Simulation summary

TASK predicts that hydrogen at an interstitial site near the junction of orthorhombic-phase HfO2(100) and amorphous SiO2 (within amorphous SiO2, 6.4 Å off interface 1, attached to 1 O in charge state q = +1, to 1 Si in charge state q = -1) (remark: one site in one model; a metastable level in HSE06; the H stays a proton, with its electrons on the stack's own atoms; its depth differs with its charge; the same calculation in HSE06 missed its lab check) has a transition level above valence band of orthorhombic HfO2 (0/-1) of 3.31 eV.